4-atom titanium nucleus on the clean GaN(10-10) surface, prior to any reaction with the substrate by r²SCAN+rVV10 (remark: this method missed its lab check; a much lower form may have been missed; rests on an intact structure that is metastable against reacting with the surface; the flat form isn't level) -> energy of the heaped or upright form less the flat-lying form 2.63 eV
gas-phase dissociative ionization e⁻ + PMe2Ph → PMePh⁺ + CH3 + 2 e⁻ by PBE0-D3(BJ)//ωB97X-D3(BJ) (remark: not checked against measurements) -> thermochemical threshold Eth(0 K) 10.09 eV
Σ5 (001) twist grain boundary in fluorite NiSi2 by r²SCAN + Landauer transport (remark: this method missed its lab check on pure metals' clean boundaries; a lower structure may exist; may not be converged) -> ASR (area-specific resistance) 4.17 fΩ m², average reflection probability R 68.0 %, areal Landauer conductance 0.1629 ×10¹⁵ S/m²
gaseous AsH2(SiH3), name: (silyl)arsine by ωB97M-V//ωB97X-D3(BJ) (remark: not checked against measurements) -> IE_v 9.70 eV, IE_ad 8.87 eV
β-Ga2O3, Pt_{Ga}, gallium site having 6 oxygen neighbours, mean distance 2.00 Å, excess of spin-up over spin-down worth 1 μB at charge 0 and 0 μB at charge -1 by HISS (remark: such values missed their lab check) -> vertical electron photoionization energy of the defect in charge state -1 2.27 eV
amorphous InGaZnO4, O atom (bonded to 2 In, 1 Ga and 1 Zn; 3.42 Å from the defect) at an O vacancy holding one H (charge -1; as H on metal; the missing O was bonded to 1 In, 1 Ga and 1 Zn; nearest metals In at 1.8 Å, Zn at 1.9 Å, Ga at 2.1 Å, In at 2.7 Å and In at 3.5 Å) by DFT (r2SCAN) (remark: not checked against measurements; a learned potential made the glass; it may ionize in a larger cell; metals trap two of the electrons, and in HSE06 such forms are almost never as stable as charge +1; without the cell's charged background, about 0.2 eV higher per unit of positive charge; with the core hole its sign may differ) -> initial-state O 1s core-level binding energy shift relative to the O average in the defect-free film 0.59 eV, initial-state contribution to the O 1s binding energy shift, referenced to the same atom with no defect present -0.01 eV
decomposition of surface-bound C2H6 to 2 surface-bound CH3 fragments on the Mo(110) facet by harmonic transition-state theory on rev-vdW-DF2 (remark: this method missed its lab check on barriers; only an estimate, as no saddle converged) -> log₁₀ of the forward rate constant kf (s⁻¹) at 200 °C -1.0, log₁₀ of the forward rate constant kf (s⁻¹) at 300 °C 0.8, log₁₀ of the forward rate constant kf (s⁻¹) at 400 °C 2.2, log10 of the site-normalized backward rate constant in s⁻¹ at unit coverages, 300 °C -6.4, log10 of the probability of reaction per surface impingement from the gas at 300 °C -11.1
(Al, Ta) co-doped rutile TiO2 with 1 Al and 1 Ta on Ti sites in 8 formula units, lowest-energy configuration found, (001) film under -2% biaxial strain, space group Cm by DD-PBE0 on r²SCAN+rVV10 geometries (remark: not checked against measurements) -> calculated band gap Eg 3.34 eV
clean Cu(111) surface, reaction Hf(NMe2)4 → Hf(NMe2)3* + NMe2* (Hf(NMe2)4 = tetrakis(dimethylamido)hafnium) at a full inhibitor layer of methanethiol (bound by MeSH → CH3S* + ½ H2; 6.1 per nm²), less one molecule per cell,, supercell area of 1.48 nm² by r²SCAN+rVV10 (remark: the inhibitors move aside, over an unknown barrier) -> dTS(Hf–N), reacting atoms 3.03 Å, dTS(N–Cu), reacting atoms 2.25 Å
nickel silicide Ni2Si in Pnma, No. 62, (110) face, outer planes as cut: Ni/Ni/Ni/Ni at depths of 0.0/0.4/0.6/1.0 Å, axes: 5.0 × 3.7 × 7.0 Å by optB88-vdW//rev-vdW-DF2 (remark: not checked against measurements) -> surface energy (at mid-range chemical potentials) 2.40 J/m^2
monoclinic HfO2, Mo_{Hf}, spin state with total moment 1 μB for defect charge +1 and 2 μB for defect charge 0 by HISS (remark: such barriers missed their lab check, and real ones can be far lower) -> classical electron capture barrier at charge +1 from the configuration coordinate diagram 1.38 eV, electron capture barrier from Marcus theory (initial charge state +1) 1.54 eV
α-PbO2-type GeO2, stress-free by r²SCAN+rVV10 (remark: this method missed its lab check; the α-PbO2-type cell's phonons weren't tested) -> relative energy (rutile = 0) 99.3 meV per formula unit
TiN(100) (bare) versus OH-terminated a-SiO2 at 4.1 per nm², initial uptake of (2,4-dimethylpentadienyl)(ethylcyclopentadienyl)ruthenium after the inhibitor 3-hexyne (100 Pa; a full layer wherever it stays), under 10 Pa of precursor by transition-state theory on rev-vdW-DF2//r²SCAN+rVV10 (no better than guessing on published processes) (remark: this method missed its lab check on sticking probabilities; first steps on ideal surfaces, not a film's selectivity; one patch of a glass that a learned potential made; the limits are for a further step that takes 1 s or no time; the slab has a lower form; this approach missed its lab check on selectivity; uptake on SiO2 is rough; uptake on TiN(100) is rough) -> lower limit of log10(uptake rate on TiN(100) / uptake rate on SiO2) at 150 °C -10.3, lower limit of log10(uptake rate on TiN(100) / uptake rate on SiO2) at 250 °C -2.9, upper limit of lg(R_TiN(100)/R_SiO2) at T = 150 °C 2.4, upper limit of lg(R_TiN(100)/R_SiO2) at T = 250 °C 1.2
amorphous SiOCN (hydrogen content 11 at.%, cell composition Si40O40N18C10H14), one CH4 molecule, most stable location in one simulation box, center-to-nearest-atom distance in undisturbed glass: 2.94 Å, shortest H···H contact: 2.45 Å by rev-vdW-DF2 on r²SCAN+rVV10 geometries (remark: not checked against measurements; the glass is a bond-switching model) -> ΔE_sol (free gas → dissolved state, negative if exothermic) -0.35 eV
gas-phase reaction WF6 + Si(OOH)(OSiH3)3 → W(OOSi(OSiH3)3)F5 + HF, second reactant: a molecular model of a hydroperoxide; surface modeled: silica by ωB97M-V//ωB97X-D3(BJ) -> Eckart tunneling coefficient of the highest-lying transition state at 100 °C 1.1, Eckart tunneling coefficient of the highest-lying transition state at 200 °C 1, Eckart tunneling coefficient of the highest-lying transition state at 300 °C 1, Eckart tunneling coefficient of the highest-lying transition state at 400 °C 1
α-cristobalite SiO2(101) with 4.9 NH2 per nm², reaction aniline → NHPh* + H* (by N-H scission, opening one of the surface's Si-O bonds), 1.63 nm² cell, gas at 10 Pa by transition-state theory on rev-vdW-DF2//r²SCAN+rVV10 (remark: this method missed its lab check on sticking probabilities; the slab has a lower form; the surface is metastable, as it has a lower form; with estimated vibrations) -> lg(k/s⁻¹) for the reaction starting from the adsorbed state, 250 °C -7.6
ordered Ga0.125Al0.875N in Cm, No. 8, Pt_{Al}, atomically ordered alloy, substitution at the 2a Wyckoff site, 4 neighbouring N atoms, average site–N distance 1.90 Å by DFT (r2SCAN) -> distance between Pt and its nearest neighbor N in the 0 charge state 2.11 Å, off-centre displacement of the Pt atom at charge 0 0.06 Å, distance between Pt and its nearest neighbor N in the -1 charge state 2.09 Å, off-centre displacement of the Pt atom at charge -1 0.33 Å, distance between Pt and its nearest neighbor N in the -2 charge state 2.09 Å, off-centre displacement of the Pt atom at charge -2 0.48 Å
adsorbate-free (111) surface of CoSi2 with Si/Co/Si as its top three atomic layers, F atom (in F4Mo; bonded to Mo, and to Si of the surface) of reacted MoF6 (split into F4Mo (on Co and Si) and 2 × F (on Si)), adsorbed at an areal density of 0.91/nm² by PBEsol ΔSCF on r²SCAN+rVV10 geometries (remark: not checked against measurements; other products may be lower) -> F 1s CLS vs. Mo-bonded F in gas-phase MoF6 (WF of the adsorbate-free surface added) -2.27 eV
BC* dissociation into B* and C* on the Al-terminated Al3Ta(110) surface by r²SCAN+rVV10//rev-vdW-DF2 (remark: the same calculation in rev-vdW-DF2 missed its lab check) -> energy barrier for the surface reaction from the adsorbed initial state 2.31 eV
OH/H-terminated Ge(100)-(2×1) (one of each per dimer, all OH on the same side of the dimer row), band of the Ge-O stretch of O bonded to Ge and Hf (mixed with the Hf-O stretch of O bonded to Ge and Hf; one mode per cell) at the reacting site after the step O-H* + Hf(NEtMe)4 → O-Hf(NEtMe)3* + HNEtMe, simulation cell of 1.3 nm² by DFT-PBEsol (remark: the product may have lower forms) -> harmonic vibrational wavenumber ν̃ 828 cm⁻¹
pair of neutral Rh and Ir atoms in vacuum, lowest electronic state found, relative to the separated-atom limit by scalar-relativistic r²SCAN (remark: not checked against measurements; lacks spin-orbit coupling, which matters here) -> interaction energy ΔE_int at 1.1 Å 147.3 eV, interaction energy ΔE_int at 1.2 Å 88.82 eV, interaction energy ΔE_int at 1.3 Å 53.07 eV, interaction energy ΔE_int at 1.4 Å 31.15 eV, interaction energy ΔE_int at 1.5 Å 17.29 eV, interaction energy ΔE_int at 1.6 Å 8.784 eV
pair of neutral Ne and Fe atoms in vacuum, lowest electronic state found, relative to the separated-atom limit by scalar-relativistic PBE0 (remark: not checked against measurements) -> interaction energy ΔE_int at 1 Å 43.89 eV, interaction energy ΔE_int at 1.1 Å 27.74 eV, interaction energy ΔE_int at 1.2 Å 17.68 eV, interaction energy ΔE_int at 1.3 Å 11.14 eV, interaction energy ΔE_int at 1.4 Å 6.960 eV, interaction energy ΔE_int at 1.5 Å 4.427 eV
slab model of the tetragonal ZrO2 (001) surface (P42/nmc, free-standing, 2 cation layers), indexing cell: 3.6 × 3.6 × 5.2 Å, in-plane lattice: relaxed, reference area: as cut, surfaces: bare by r²SCAN+rVV10 (remark: this method missed its lab check) -> interlayer relaxation between cation layers 1 and 2 relative to the bulk (numbered from the surface, averaged over both faces) -7.2 %
β-Si3N4(0001) with 6.0 NH2 and 6.0 NH per nm², band of the C-H stretch of CH2 bonded to C and N (the higher in wavenumber of 2 such; 2 modes per cell) at the reacting site after the step N-H* + Hf(NEtMe)4 → N-Hf(NEtMe)3* + HNEtMe, 1.5 nm² cell by rev-vdW-DF2 (remark: such values missed their lab check in r2SCAN+rVV10; the product may have lower forms) -> intensity-weighted band center in the harmonic approximation 2964 cm⁻¹